Calculated properties

BaS8 (P2/c) / DFT (r2SCAN) / volume per atom: 28.0 Å3/atom
ZrTiC2 (R-3m) / DFT (r2SCAN) / B0: 242 GPa
B2SeS (P213) / hybrid DFT (HSE06) / volume per atom: 12.3 Å3/atom
Ba3Zn7O10 (Cmc21) / DFT (r2SCAN) / piezoelectric coefficient e33 along the direction of its maximum: 2.91 C/m2 / maximum longitudinal piezoelectric strain coefficient: 101.8 pC/N / maximum longitudinal piezoelectric voltage coefficient: 233.0 mV m/N / highest piezoelectric charge constant in shear: 107.4 pC/N / dh: 49.4 pC/N / maximum electromechanical coupling coefficient k_t²: 46.8 %